First-principles data

crystal & space group & case & method & nearest H–Ru separation [angstrom] \\
\hline
Ru & P6₃/mmc & pair of substitutional silicon (replacing ruthenium) and interstitial hydrogen atoms, 96-site supercell, pair separation 3.30 Å, 3 common host neighbors, H coordinated by 6 Ru & r2SCAN & 1.93 \\